Calculated properties

Ag3PS4 (silver thiophosphate) (Pmn21, orthorhombic), mobile electrons; HSE06+SOC; Seebeck coefficient α for a doping density of 1e+18/cm³ at 900 K: -465 μV K⁻¹; Seebeck coefficient α for a doping density of 1e+19/cm³ at 900 K: -272 μV K⁻¹; Seebeck coefficient α for a doping density of 1e+20/cm³ at 900 K: -112 μV K⁻¹
Ba2SrTi3O9 (Cmm2), holes; r2SCAN+SOC; Seebeck coefficient α for a doping density of 1e+18/cm³ at 900 K: 776 μV K⁻¹; Seebeck coefficient α for a doping density of 1e+19/cm³ at 900 K: 578 μV K⁻¹; Seebeck coefficient α for a doping density of 1e+20/cm³ at 900 K: 381 μV K⁻¹; Seebeck coefficient α for a doping density of 1e+21/cm³ at 900 K: 194 μV K⁻¹
AgCuZnSiTe4 (I-4), holes; r2SCAN+SOC (remark: The undoped crystal's own electrons and holes change the coefficient by 10 μV/K or more up to 10¹⁹ per cm³ at 600 K and up to 10¹⁹ at 900 K, and the second set's often at heavier doping and lower temperature too. Those values, of which some even have their sign reversed, hang on the gap, and on giving electrons and holes the same relaxation time. r2SCAN usually makes a gap too narrow. HSE06 gives these bands a gap of 0.79 eV); Seebeck coefficient α for a doping density of 1e+18/cm³ at 900 K: -87 μV K⁻¹; Seebeck coefficient α for a doping density of 1e+19/cm³ at 900 K: 144 μV K⁻¹; Seebeck coefficient α for a doping density of 1e+20/cm³ at 900 K: 233 μV K⁻¹; Seebeck coefficient α for a doping density of 1e+21/cm³ at 900 K: 110 μV K⁻¹
TeO3 (tellurium trioxide) (Pnna, orthorhombic), mobile electrons; r2SCAN+SOC; Seebeck coefficient α for a doping density of 1e+18/cm³ at 900 K: -535 μV K⁻¹; Seebeck coefficient α for a doping density of 1e+19/cm³ at 900 K: -339 μV K⁻¹; Seebeck coefficient α for a doping density of 1e+20/cm³ at 900 K: -158 μV K⁻¹
BaAl4S7 (Pmn21, orthorhombic), hole transport; r2SCAN+SOC; Seebeck coefficient α for a doping density of 1e+18/cm³ at 900 K: 727 μV K⁻¹; Seebeck coefficient α for a doping density of 1e+19/cm³ at 900 K: 528 μV K⁻¹; Seebeck coefficient α for a doping density of 1e+20/cm³ at 900 K: 331 μV K⁻¹; Seebeck coefficient α for a doping density of 1e+21/cm³ at 900 K: 140 μV K⁻¹
ZnSnSbP (Cc, monoclinic), mobile electrons; HSE06+SOC; Seebeck coefficient α for a doping density of 1e+18/cm³ at 900 K: -579 μV K⁻¹; Seebeck coefficient α for a doping density of 1e+19/cm³ at 900 K: -398 μV K⁻¹; Seebeck coefficient α for a doping density of 1e+20/cm³ at 900 K: -233 μV K⁻¹; Seebeck coefficient α for a doping density of 1e+21/cm³ at 900 K: -112 μV K⁻¹
BaIn2(P2O7)2 (C2/c, monoclinic), hole transport; r2SCAN+SOC (remark: The holes are so heavy that they may hop rather than move in bands, which the calculation assumes); Seebeck coefficient α for a doping density of 1e+18/cm³ at 900 K: 794 μV K⁻¹; Seebeck coefficient α for a doping density of 1e+19/cm³ at 900 K: 596 μV K⁻¹; Seebeck coefficient α for a doping density of 1e+20/cm³ at 900 K: 397 μV K⁻¹; Seebeck coefficient α for a doping density of 1e+21/cm³ at 900 K: 197 μV K⁻¹
HgGeTe (P3m1, trigonal), mobile electrons; r2SCAN+SOC (remark: The undoped crystal's own electrons and holes change the coefficient by 10 μV/K or more up to 10²¹ per cm³ at 300 K, up to 10²¹ at 600 K and up to 10²¹ at 900 K, and the second set's often at heavier doping and lower temperature too. Those values hang on the overlap, and on giving electrons and holes the same relaxation time. r2SCAN can close a real gap. HSE06 gives these bands no gap); Seebeck coefficient α for a doping density of 1e+18/cm³ at 900 K: -15 μV K⁻¹; Seebeck coefficient α for a doping density of 1e+19/cm³ at 900 K: -15 μV K⁻¹; Seebeck coefficient α for a doping density of 1e+20/cm³ at 900 K: -15 μV K⁻¹; Seebeck coefficient α for a doping density of 1e+21/cm³ at 900 K: -15 μV K⁻¹
SrCuNb2O6F (I-4m2), holes; r2SCAN+SOC (remark: The undoped crystal's own electrons and holes change the coefficient by 10 μV/K or more up to 10²⁰ per cm³ at 300 K, up to 10²¹ at 600 K and up to 10²¹ at 900 K, and the second set's often at heavier doping and lower temperature too. Those values, of which some even have their sign reversed, hang on the gap, and on giving electrons and holes the same relaxation time. r2SCAN usually makes a gap too narrow. HSE06 gives these bands a gap of 1.28 eV; The holes are so heavy that they may hop rather than move in bands, which the calculation assumes); Seebeck coefficient α for a doping density of 1e+18/cm³ at 900 K: -165 μV K⁻¹; Seebeck coefficient α for a doping density of 1e+19/cm³ at 900 K: -166 μV K⁻¹; Seebeck coefficient α for a doping density of 1e+20/cm³ at 900 K: -170 μV K⁻¹; Seebeck coefficient α for a doping density of 1e+21/cm³ at 900 K: -68 μV K⁻¹
Ba5TeS4 (C2/m, monoclinic), hole transport; HSE06+SOC; Seebeck coefficient α for a doping density of 1e+18/cm³ at 900 K: 666 μV K⁻¹; Seebeck coefficient α for a doping density of 1e+19/cm³ at 900 K: 468 μV K⁻¹; Seebeck coefficient α for a doping density of 1e+20/cm³ at 900 K: 271 μV K⁻¹; Seebeck coefficient α for a doping density of 1e+21/cm³ at 900 K: 88 μV K⁻¹
BaSiO3 (C2/c), holes; HSE06+SOC (remark: The holes are so heavy that they may hop rather than move in bands, which the calculation assumes); Seebeck coefficient α for a doping density of 1e+18/cm³ at 900 K: 832 μV K⁻¹; Seebeck coefficient α for a doping density of 1e+19/cm³ at 900 K: 634 μV K⁻¹; Seebeck coefficient α for a doping density of 1e+20/cm³ at 900 K: 436 μV K⁻¹; Seebeck coefficient α for a doping density of 1e+21/cm³ at 900 K: 240 μV K⁻¹
Na3B3O4(OH)4 (Cc), electrons; r2SCAN+SOC; Seebeck coefficient α for a doping density of 1e+18/cm³ at 900 K: -560 μV K⁻¹; Seebeck coefficient α for a doping density of 1e+19/cm³ at 900 K: -363 μV K⁻¹; Seebeck coefficient α for a doping density of 1e+20/cm³ at 900 K: -177 μV K⁻¹
Ba4OCl6 (barium oxychloride) (P63mc, hexagonal), hole transport; HSE06+SOC (remark: The holes are so heavy that they may hop rather than move in bands, which the calculation assumes); Seebeck coefficient α for a doping density of 1e+18/cm³ at 900 K: 810 μV K⁻¹; Seebeck coefficient α for a doping density of 1e+19/cm³ at 900 K: 611 μV K⁻¹; Seebeck coefficient α for a doping density of 1e+20/cm³ at 900 K: 413 μV K⁻¹; Seebeck coefficient α for a doping density of 1e+21/cm³ at 900 K: 211 μV K⁻¹
Sr3V2O8 (R-3m), electrons; HSE06+SOC; Seebeck coefficient α for a doping density of 1e+18/cm³ at 900 K: -794 μV K⁻¹; Seebeck coefficient α for a doping density of 1e+19/cm³ at 900 K: -595 μV K⁻¹; Seebeck coefficient α for a doping density of 1e+20/cm³ at 900 K: -397 μV K⁻¹; Seebeck coefficient α for a doping density of 1e+21/cm³ at 900 K: -201 μV K⁻¹
ZnTiTeO6 (P-31c, trigonal), hole transport; HSE06+SOC; Seebeck coefficient α for a doping density of 1e+18/cm³ at 900 K: 882 μV K⁻¹; Seebeck coefficient α for a doping density of 1e+19/cm³ at 900 K: 683 μV K⁻¹; Seebeck coefficient α for a doping density of 1e+20/cm³ at 900 K: 485 μV K⁻¹; Seebeck coefficient α for a doping density of 1e+21/cm³ at 900 K: 286 μV K⁻¹
CsC2N5 (C2/c), electrons; r2SCAN+SOC (remark: The electrons are so heavy that they may hop rather than move in bands, which the calculation assumes); Seebeck coefficient α for a doping density of 1e+18/cm³ at 900 K: -791 μV K⁻¹; Seebeck coefficient α for a doping density of 1e+19/cm³ at 900 K: -593 μV K⁻¹; Seebeck coefficient α for a doping density of 1e+20/cm³ at 900 K: -394 μV K⁻¹; Seebeck coefficient α for a doping density of 1e+21/cm³ at 900 K: -196 μV K⁻¹
Si2TeSe3 (Cm, monoclinic), hole transport; HSE06+SOC; Seebeck coefficient α for a doping density of 1e+18/cm³ at 900 K: 738 μV K⁻¹; Seebeck coefficient α for a doping density of 1e+19/cm³ at 900 K: 540 μV K⁻¹; Seebeck coefficient α for a doping density of 1e+20/cm³ at 900 K: 342 μV K⁻¹; Seebeck coefficient α for a doping density of 1e+21/cm³ at 900 K: 148 μV K⁻¹
Hg3Te2Br2 (I213, cubic), mobile electrons; r2SCAN+SOC; Seebeck coefficient α for a doping density of 1e+18/cm³ at 900 K: -650 μV K⁻¹; Seebeck coefficient α for a doping density of 1e+19/cm³ at 900 K: -452 μV K⁻¹; Seebeck coefficient α for a doping density of 1e+20/cm³ at 900 K: -259 μV K⁻¹; Seebeck coefficient α for a doping density of 1e+21/cm³ at 900 K: -101 μV K⁻¹
Ba2YCu5S6 (C2/m, monoclinic), mobile electrons; r2SCAN+SOC (remark: The undoped crystal's own electrons and holes change the coefficient by 10 μV/K or more up to 10¹⁸ per cm³ at 900 K, and the second set's often at heavier doping and lower temperature too. Those values hang on the gap, and on giving electrons and holes the same relaxation time. r2SCAN usually makes a gap too narrow. HSE06 gives these bands a gap of 1.83 eV); Seebeck coefficient α for a doping density of 1e+18/cm³ at 900 K: -601 μV K⁻¹; Seebeck coefficient α for a doping density of 1e+19/cm³ at 900 K: -431 μV K⁻¹; Seebeck coefficient α for a doping density of 1e+20/cm³ at 900 K: -236 μV K⁻¹; Seebeck coefficient α for a doping density of 1e+21/cm³ at 900 K: -87 μV K⁻¹
CuScTe2 (R3m), electrons; r2SCAN+SOC (remark: The undoped crystal's own electrons and holes change the coefficient by 10 μV/K or more up to 10²⁰ per cm³ at 300 K, up to 10²⁰ at 600 K and up to 10²¹ at 900 K, and the second set's often at heavier doping and lower temperature too. Those values hang on the overlap, and on giving electrons and holes the same relaxation time. r2SCAN can close a real gap. HSE06 gives these bands a gap of 0.40 eV); Seebeck coefficient α for a doping density of 1e+18/cm³ at 900 K: -7 μV K⁻¹; Seebeck coefficient α for a doping density of 1e+19/cm³ at 900 K: -14 μV K⁻¹; Seebeck coefficient α for a doping density of 1e+20/cm³ at 900 K: -76 μV K⁻¹; Seebeck coefficient α for a doping density of 1e+21/cm³ at 900 K: -139 μV K⁻¹
NASICON-type PbTi4(PO4)6, hole transport; r2SCAN+SOC (remark: The holes are so heavy that they may hop rather than move in bands, which the calculation assumes); Seebeck coefficient α for a doping density of 1e+18/cm³ at 900 K: 857 μV K⁻¹; Seebeck coefficient α for a doping density of 1e+19/cm³ at 900 K: 659 μV K⁻¹; Seebeck coefficient α for a doping density of 1e+20/cm³ at 900 K: 460 μV K⁻¹; Seebeck coefficient α for a doping density of 1e+21/cm³ at 900 K: 262 μV K⁻¹
HoN (holmium nitride) (Fm-3m, cubic), mobile electrons; HSE06; Seebeck coefficient α for a doping density of 1e+18/cm³ at 900 K: -504 μV K⁻¹; Seebeck coefficient α for a doping density of 1e+19/cm³ at 900 K: -374 μV K⁻¹; Seebeck coefficient α for a doping density of 1e+20/cm³ at 900 K: -188 μV K⁻¹
Ba4O3F2 (C2/m, monoclinic), mobile electrons; r2SCAN+SOC; Seebeck coefficient α for a doping density of 1e+18/cm³ at 900 K: -658 μV K⁻¹; Seebeck coefficient α for a doping density of 1e+19/cm³ at 900 K: -460 μV K⁻¹; Seebeck coefficient α for a doping density of 1e+20/cm³ at 900 K: -264 μV K⁻¹; Seebeck coefficient α for a doping density of 1e+21/cm³ at 900 K: -85 μV K⁻¹
ZnWO4 (zinc tungstate) (P21/c, monoclinic), hole transport; r2SCAN+SOC (remark: The undoped crystal's own electrons and holes change the coefficient by 10 μV/K or more up to 10¹⁸ per cm³ at 900 K, and the second set's often at heavier doping and lower temperature too. Those values hang on the gap, and on giving electrons and holes the same relaxation time. r2SCAN usually makes a gap too narrow. HSE06 gives these bands a gap of 2.03 eV); Seebeck coefficient α for a doping density of 1e+18/cm³ at 900 K: 618 μV K⁻¹; Seebeck coefficient α for a doping density of 1e+19/cm³ at 900 K: 470 μV K⁻¹; Seebeck coefficient α for a doping density of 1e+20/cm³ at 900 K: 283 μV K⁻¹; Seebeck coefficient α for a doping density of 1e+21/cm³ at 900 K: 146 μV K⁻¹